Calculated properties

Crystal; Symmetry; Case; Theory; Result
ordered Ga0.75Al0.25P0.5Sb0.5; #160; in the Ga3AlP2As2 lattice; DFT-PBEsol; density of states within about 0.2 eV of the Fermi level 0.079 states/eV per atom
SrAg2Al; #160; -; r2SCAN+SOC; calculated band gap 0.00 eV
ordered In0.2Ga0.8P0.2As0.8; #160; -; DFT-PBEsol; lowest optical phonon at the zone centre (negative if imaginary) 36.95 cm⁻¹
cubic Li3Sb; -; shear strain of +3.6% between the [110] and [001] directions; DFT-HSE06; lowest optical phonon at the zone centre (negative if imaginary) 150.6 cm⁻¹
MgHgS2; P3m1; -; PET-OMAD-S (machine-learned potential); formation energy -0.80 eV/atom
ordered Sc0.75In0.25N; #215; -; RPA@r2SCAN; energy of mixing from InN and ScN in the F-43m structure -1.287 meV/atom
rhombohedral Al4C3; -; -; PBEsol on HSE06 bands+SOC; "hole mobility at 300 K (in the basal plane) 29.84 cm²/(V s); hole mobility at 300 K (along c) 11.76 cm²/(V s); hole mobility at 300 K (in the strained plane, on average) 20.80 cm²/(V s); hole mobility at 300 K (normal to the strained plane) 29.84 cm²/(V s)"
ordered Ba2AuAs0.5P0.5; #10; -; HISS; calculated smallest direct gap 1.218 eV